Within optB88-vdW//rev-vdW-DF2, the decomposition of surface-bound HCHO to surface-bound CH2 and O on Mo(110) with 3.6 coadsorbed PF3 per nm² (slab cell with a surface area of 1.12 nm²) (remark: the same calculation in rev-vdW-DF2 missed its lab check on clean surfaces' barriers; any barrier to entering the layer is left out) is found to have a TS energy vs. gas-phase reactant of -1.99 eV.

the reaction Ru(CH3)Cp(CO)2* → Ru(cyclo[CCHCHCHCH])(CH3)(CO)2* + H* on Ru(0001) precovered with 6.3 CH3 per nm² (slab cell with a surface area of 1.59 nm²) was studied in rev-vdW-DF2 (remark: this method missed its lab check on clean surfaces' barriers; the layer rearranges into a higher form than its reference, and a lower one may exist; the search may have missed a lower arrangement of the layer; any barrier to entering the layer is left out), where its TS energy vs. gas-phase reactant equals -0.74 eV.

HI* → H* + I* on I-precovered Ir(111) (5.8 I atoms/nm²) (slab cell with a surface area of 1.03 nm²) was studied in optB88-vdW//rev-vdW-DF2 (remark: the same calculation in rev-vdW-DF2 missed its lab check on clean surfaces' barriers; any barrier to entering the layer is left out), where its TS energy vs. gas-phase reactant equals -0.69 eV.

the surface reaction HCOOH* → HCOO* + H* over Rh(111) in the presence of 1.3 adsorbed acac groups per nm² (1.57 nm² cell, acac: acetylacetonate) was studied in optB88-vdW//rev-vdW-DF2 (remark: the same calculation in rev-vdW-DF2 missed its lab check on clean surfaces' barriers; any barrier to entering the layer is left out), where its TS energy vs. gas-phase reactant equals -0.46 eV.